{"formula": "TiNbMoCo intermetallic", "sg": "F-43m", "xc": "AM05", "density of electronic states g(E) within roughly 0.4 eV on either side of the Fermi level [states/eV per atom]": 0.711}
{"formula": "Sc3Rh2Pt intermetallic", "sg": "P4/mmm", "case": "Ti incorporated on the Sc sublattice (next to 4 Pt and 4 Rh), dopant: Ti, 8.33%", "xc": "hybrid DFT (HSE06)", "density of electronic states g(E) within roughly 0.4 eV on either side of the Fermi level [states/eV per atom]": 0.373}
{"formula": "Ta2La2O5Se2", "sg": "I4/mmm", "xc": "hybrid DFT (HSE06)", "density of electronic states g(E) within roughly 0.4 eV on either side of the Fermi level [states/eV per atom]": 0.287}
{"formula": "platinum telluride Pt3Te8", "sg": "R-3", "case": "neutral Pt-site vacancy, 33-site supercell", "xc": "DFT (PBEsol)", "density of electronic states g(E) within roughly 0.4 eV on either side of the Fermi level [states/eV per atom]": 0.494}
{"formula": "skutterudite Fe4EuP12", "xc": "PBEsol+SOC", "density of electronic states g(E) within roughly 0.4 eV on either side of the Fermi level [states/eV per atom]": 0.648, "largest local magnetic moment (spin contribution) [μ_B]": 6.294, "maximum on-site orbital magnetic moment (absolute value) [μ_B]": 0.466}
{"formula": "barium iridium oxide Ba2IrO4", "sg": "I4/mmm", "xc": "optB86b-vdW", "density of electronic states g(E) within roughly 0.4 eV on either side of the Fermi level [states/eV per atom]": 0.489}
{"formula": "Nb2MoRu intermetallic", "sg": "P4/mmm", "case": "neutral Nb-site vacancy, 32-site supercell", "xc": "hybrid DFT (HSE06)", "density of electronic states g(E) within roughly 0.4 eV on either side of the Fermi level [states/eV per atom]": 0.429}
{"formula": "Ba2LaPd4Sn3 intermetallic", "sg": "P-4m2", "xc": "DFT (r2SCAN)", "density of electronic states g(E) within roughly 0.4 eV on either side of the Fermi level [states/eV per atom]": 0.584}
{"formula": "PdZn8", "sg": "I4/mmm", "case": "Ag substituting for Zn (next to 2 Pd and 10 Zn), 1 in 24", "xc": "r2SCAN+D3(BJ)-ATM", "density of electronic states g(E) within roughly 0.4 eV on either side of the Fermi level [states/eV per atom]": 0.223}
{"formula": "barium gallium aluminum germanide Ba2Ga3Al4Ge", "sg": "P-4m2", "case": "neutral Ga-on-Al antisite defect (site 3 of 3), 40-site supercell", "xc": "BEEF-vdW", "density of electronic states g(E) within roughly 0.4 eV on either side of the Fermi level [states/eV per atom]": 0.279}
{"formula": "titanium palladium germanide Ti2Pd9Ge", "sg": "P4/mmm", "case": "Zn incorporated on the Pd sublattice (site 3 of 4), substituted fraction x = 1/36", "xc": "DFT (PBEsol)", "density of electronic states g(E) within roughly 0.4 eV on either side of the Fermi level [states/eV per atom]": 0.487}
{"formula": "lanthanum gold arsenide LaAuAs", "sg": "P3m1", "xc": "DFT (PBEsol)", "density of electronic states g(E) within roughly 0.4 eV on either side of the Fermi level [states/eV per atom]": 0.595}
{"formula": "RhSc2GeSi", "sg": "C2/m", "case": "neutral Sc-site vacancy (6-fold site), 30-site supercell", "xc": "r2SCAN+SOC", "density of electronic states g(E) within roughly 0.4 eV on either side of the Fermi level [states/eV per atom]": 0.485}
{"formula": "LaRhGa3 intermetallic", "sg": "I4mm", "case": "neutral La-on-Ga antisite defect (5-fold site), 25-site supercell", "xc": "DFT (PBEsol)", "density of electronic states g(E) within roughly 0.4 eV on either side of the Fermi level [states/eV per atom]": 0.557}
{"formula": "Ta2Ag2Se5S", "sg": "Cm", "xc": "DFT-LDA", "density of electronic states g(E) within roughly 0.4 eV on either side of the Fermi level [states/eV per atom]": 0.109}
{"formula": "W2Ir9Pt intermetallic", "sg": "P4/mmm", "case": "neutral Ir-site vacancy (site 4 of 4), 48-site supercell", "xc": "HSE12", "density of electronic states g(E) within roughly 0.4 eV on either side of the Fermi level [states/eV per atom]": 0.405}
{"formula": "TiMo2Si5Ge", "sg": "C2", "xc": "hybrid DFT (HSE06)", "density of electronic states g(E) within roughly 0.4 eV on either side of the Fermi level [states/eV per atom]": 0.232, "ΔH_mix relative to TiMo2Ge6 (C222) and TiMo2Si6 (C222) [meV per atom]": 14.80}
{"formula": "scandium chromium carbide Sc2CrC2", "sg": "C2/m", "case": "Mn incorporated on the Cr sublattice, substituted fraction x = 1/6", "xc": "hybrid DFT (HSE06)", "density of electronic states g(E) within roughly 0.4 eV on either side of the Fermi level [states/eV per atom]": 0.420}
{"formula": "Mn4FeGe3", "sg": "P-31m", "xc": "DFT-LDA", "density of electronic states g(E) within roughly 0.4 eV on either side of the Fermi level [states/eV per atom]": 0.632, "spin polarization near EF [%]": -35.07, "largest local magnetic moment (spin contribution) [μ_B]": 3.340}
{"formula": "C15 Co2Ti", "sg": "Fd-3m", "case": "Sc incorporated on the Co sublattice, substituted fraction x = 1/16", "xc": "DFT (r2SCAN)", "density of electronic states g(E) within roughly 0.4 eV on either side of the Fermi level [states/eV per atom]": 1.331}
{"formula": "La4Ba2Sb3O2", "sg": "I4/mmm", "case": "neutral B at an interstitial site, 33-site supercell", "xc": "r2SCAN+D3(BJ)", "density of electronic states g(E) within roughly 0.4 eV on either side of the Fermi level [states/eV per atom]": 0.404}
{"formula": "Ag5Al6 intermetallic", "sg": "C2/m", "xc": "DFT (PBEsol)", "density of electronic states g(E) within roughly 0.4 eV on either side of the Fermi level [states/eV per atom]": 0.296}
{"formula": "Pd9PtAl4 intermetallic", "sg": "P1", "case": "dopants far apart", "xc": "SOGGA", "density of electronic states g(E) within roughly 0.4 eV on either side of the Fermi level [states/eV per atom]": 0.386}
{"formula": "Y3Ir2Pd", "sg": "Cmmm", "case": "Co substituting for Ir, 12.5% Co", "xc": "hybrid DFT (HSE06)", "density of electronic states g(E) within roughly 0.4 eV on either side of the Fermi level [states/eV per atom]": 0.380, "spin polarization near EF [%]": 0.47, "M_tot per cell [μ_B]": 1.258, "largest local magnetic moment (spin contribution) [μ_B]": 1.859}